| Compound | Symmetry | Case | Theory | Remark | E_f [eV] |
|---|---|---|---|---|---|
| Al6P5Sb | C2 | neutral vacancy on the Al sublattice (site 3 of 3), 36-atom simulation cell, with respect to the elemental phases | DFT-PBEsol | - | 4.68 |
| Ag3Cu2Al3 | P3m1 | neutral Al-on-Cu antisite (next to 3 Ag and 9 Cu), 32-atom cell, from the pure elements | PET-OMat-S (machine-learned potential) | - | -0.81 |
| Al3B2As5 | Cm | neutral As vacancy (next to 1 B), 30-atom cell, from the pure elements | vdW-DF-cx | doubtful: it includes the strain energy of another functional's geometry | 3.03 |
| IrPt3 | Pm-3m | neutral vacancy on the Ir sublattice, 32-atom cell, Ir-rich growth conditions | DFT-HSE06 | doubtful: it includes the strain energy of another functional's geometry | 0.59 |